crystal; symmetry; case; theory; remark; result
Zn₂Ni₃O₈; C2/m, monoclinic; (2 0 1) surface plane, a half layer of Ni termination above 2 O; r2SCAN+U; -; "depth of empty surface states below the conduction band minimum 0.49 eV; isotropic surface stress f (tensile positive) 0.1 N/m"
Rb2BiMoO4(PO4); Ibca; at 300 K; r2SCAN; -; phonon frequency below which 90% of the heat is carried 784 cm^-1
PtAu2Sn4; C2/m; -; r2SCAN; -; "electric field gradient (EFG) V_zz at platinum nuclei -3.25 ×10²¹ V/m²; η_Q(Pt) 0.09; electric field gradient (EFG) V_zz at gold nuclei -11.3 ×10²¹ V/m²; η_Q(Au) 0.31; Au quadrupolar coupling constant C_Q (absolute value) 149 MHz; highest nuclear quadrupole resonance frequency of gold 75.9 MHz"
Y₃Mg₃RhIrCu; P6̄, hexagonal; 193Ir Mössbauer spectroscopy; r2SCAN; -; "nuclear quadrupole splitting of Ir 2.68 mm/s; electric field gradient (EFG) V_zz at iridium nuclei 17.4 ×10²¹ V/m²; η_Q(Ir) 0.00"
Y₂AuSi; Amm2, orthorhombic; 197Au Mössbauer spectroscopy; r2SCAN; -; "nuclear quadrupole splitting of Au 1.55 mm/s; electric field gradient (EFG) V_zz at gold nuclei 13.3 ×10²¹ V/m²; η_Q(Au) 0.78"
Ag₂HgGeTeSe₃; Cm, monoclinic; -; r2SCAN+rVV10; -; "electric field gradient (EFG) V_zz at mercury nuclei 19.9 ×10²¹ V/m²; η_Q(Hg) 0.43; Hg quadrupolar coupling constant C_Q (absolute value) 187 MHz; highest nuclear quadrupole resonance frequency of mercury 96.1 MHz"
MgCu2-type PrOs₂; -; 189Os Mössbauer spectroscopy; r2SCAN; -; "quadrupolar coupling constant at the Os nucleus -16.60 mm/s; electric field gradient (EFG) V_zz at osmium nuclei -23.3 ×10²¹ V/m²; η_Q(Os) 0.00"
AgCuIn2Te2Se2; C2; -; r2SCAN+rVV10; -; "1D u_rms(Ag) at 298 K 0.174 angstrom; 1D u_rms(Cu) at 298 K 0.153 angstrom; 1D u_rms(In) at 298 K 0.127 angstrom; 1D u_rms(Te) at 298 K 0.124 angstrom; 1D u_rms(Se) at 298 K 0.124 angstrom"
Zr₄PdAu; Cmmm, orthorhombic; -; r2SCAN; -; "Au quadrupolar coupling constant C_Q (absolute value) 260 MHz; highest nuclear quadrupole resonance frequency of gold 130 MHz"
Ba₄SrSn₅O₁₅; P4/mmm, tetragonal; electron transport; HSE06+SOC; -; "600 K Seebeck coefficient when doped to 1e+18 carriers per cubic centimeter -383 μV/K; 600 K Seebeck coefficient when doped to 1e+19 carriers per cubic centimeter -194 μV/K; 600 K Seebeck coefficient when doped to 1e+20 carriers per cubic centimeter -52 μV/K"
ZnGa2O4; Imma; Mg on Ga's site, site 4a at 0 0 0, in the growth that favours it most; r2SCAN with HSE06 band edges; further charges may be stable; ΔH_f (E_F = E_VBM + E_g/2) 0.85 eV
HfAs₂O₇; P2₁/c, monoclinic; niobium substituting for hafnium, growth conditions most conducive to defect formation; r2SCAN with HSE06 band edges; further charges may be stable; ΔH_f (E_F = E_VBM + E_g/2) 0.27 eV
Ti2CoPt9; P4/mmm; -; r2SCAN+SOC; -; "Ti orbital magnetic moment (spin quantization axis along a) -0.001 μB; Co orbital magnetic moment (spin quantization axis along a) 0.065 μB"
Cd₀.₁₀₇Mg₀.₈₉₃SiAs₂; I4̄2d, tetragonal; randomly substituted solid solution; HSE06; -; calculated E_g bowing factor 0.08 eV
CaIr₄B₄; P4₂/n, tetragonal; -; r2SCAN; -; "electric field gradient (EFG) V_zz at iridium nuclei 12.9 ×10²¹ V/m²; η_Q(Ir) 0.70"
LaPtAuSn2; P4/nmm; -; r2SCAN; -; "electric field gradient (EFG) V_zz at platinum nuclei -3.30 ×10²¹ V/m²; η_Q(Pt) 0.00"
YCoZn₂; Cmcm, orthorhombic; -; r2SCAN+SOC; -; "MAE/V 0.0048 MJ/m³; MAE 0.0021 meV per magnetic atom"
ScSbTe₃; Pnma, orthorhombic; -; r2SCAN+SOC; The undoped crystal's own electrons and holes change the coefficient by 10 μV/K or more up to 10¹⁸ per cm³ at 600 K and up to 10¹⁹ at 900 K, and the second set's often at heavier doping and lower temperature too. Those values hang on the gap, and on giving electrons and holes the same relaxation time. r2SCAN usually makes a gap too narrow. HSE06 gives these bands a gap of 0.95 eV; undoped conductivity σ divided by scattering time τ at room temperature 2.7e-06 ×10¹⁸ per Ω m s
Zn₂FeSbO₆; R3, rhombohedral; -; r2SCAN+SOC; -; "orbital magnetic moment of iron with spins along [−0.04 1 0.01] 0.016 μB; orbital magnetic moment of iron with spins along [1 0.52 0.16] 0.015 μB"
La2ZnTiO6; P21/c; Nb on Ti's site, in the growth that favours it most; r2SCAN with HSE06 band edges; further charges may be stable; ΔH_f (E_F = E_VBM + E_g/2) -0.36 eV
C34H22S4; C2/m; -; r2SCAN+rVV10 shifted to the HSE06 gap; -; absorption threshold for vertical transitions at α = 10 μm⁻¹ 1.77 eV
Mg₃Al₁₄O₂₄; Cm, monoclinic; magnesium vacancy defect, 2a position with (x, y, z) = (0.51, 0, 0.76); HSE06; further charges may be stable; (2+/1+) charge transition level above the VBM 0.74 eV
melt-quenched amorphous Ge₇S₃₀Sb₁₉Te₄₄; -; -; r2SCAN with HSE06's shift; "a learned potential made the glass; this method missed its lab check"; n at 1550 nm 3.597
Y3IrIn; Fmmm; -; r2SCAN; -; "electric field gradient (EFG) V_zz at iridium nuclei -3.80 ×10²¹ V/m²; η_Q(Ir) 0.30; Ir quadrupolar coupling constant C_Q (absolute value) 74.9 MHz; highest nuclear quadrupole resonance frequency of iridium 38.0 MHz"